Crystal & Symmetry & Method & Remark & Formation energy from the elements [eV atom⁻¹] \\
\hline
orthorhombic Pt-Pd compound PtPd$_3$ & Cmmm & RPA@PBEsol & doubtful: it includes the strain energy of another functional's geometry & -0.04 \\
W4CoGaS8 & F-43m & r²SCAN & doubtful: it includes the strain energy of another functional's geometry & -0.65 \\
cubic Ca$_2$ScBiO$_6$ (calcium scandium bismuth oxide) & Fm$\bar{3}$m & LAK & - & -2.51 \\
tetragonal KLiSn$_4$Cl$_{10}$ (potassium lithium tin chloride) & I422 & LAK & doubtful: it includes the strain energy of another functional's geometry & -1.43 \\
orthorhombic Sc$_4$Fe$_7$P$_2$ (scandium iron phosphide) & Pbam & GGA-PBE & - & -0.41 \\
trigonal HfW$_2$S$_2$Se$_2$Te$_2$ & P3m1 & HSE06+D3(BJ) & doubtful: it includes the strain energy of another functional's geometry & -0.65 \\
orthorhombic Zr-Rh compound ZrRh$_5$ & Cmmm & GGA-PBEsol & - & -0.42 \\
Cs2Rb2AuBr2Cl & P2/m & GGA-PBEsol & - & -1.45 \\